We ran PBE+D3(BJ) on monoclinic HfTeS2 [P21/m] (remark: doubtful: differences from other cells or methods may come from unequal k-meshes, smearings or other settings) and found that its lattice parameter a is 5.053 Å and its unit cell dimension b is 3.707 Å.